PBEsol, from the optical spectrum run on Ca7Sb3N2 (No. 139), wavelength: 633, thickness: 10 finished: Drude plasma frequency = 2.06 eV
r2SCAN+rVV10 run on kesterite ZnAg2GeS4(101) slab (No. 82) finished: surface energy = 0.56 J/m2